{"formula": "orthorhombic Ag2AsOF5", "sg": "Imm2, orthorhombic", "xc": "HSE", "enthalpy of formation [eV atom⁻¹]": -1.60}